fcc Rh Σ3(111)[1-10] symmetrical tilt grain boundary with Ru solute (solute replacing Rh at the GB plane, 0.75 nm² of boundary per solute atom) was studied in r²SCAN (remark: this method missed its lab check), where its E_seg relative to a substitutional site in bulk Rh (negative if bound) equals -0.03 eV.